| Compound | Case | Functional | Remark | Solute segregation energy, referenced to a substitutional site in bulk Cu (negative values favour segregation) [eV] |
|---|---|---|---|---|
| P in fcc Cu at the Σ = 11 symmetric tilt boundary, GB plane (332), rotation axis [1-10] | Cu substitutional site, 1.4 Å off the boundary plane, 1 solute/1.20 nm² | r2SCAN | this method missed its lab check | -0.14 |